In3GaP3As (Pmm2) | PET-OMAD-S (machine-learned potential) | formation energy -0.23 eV/atom